Simulation summary

| compound | space group | system | theory | local magnetic moment on Cd [μ_B] |
|---|---|---|---|---|
| Ni | Fm-3m | Cd solute atom at the (111) surface, Cd substituting for a mid-terrace surface Ni atom on unreconstructed vicinal (332), close-packed B-type steps (triangular microfacet), terrace width 11.3 Å, one Cd per 7.3 Å of step | RPBE on rescaled PBEsol geometries | 0.0 |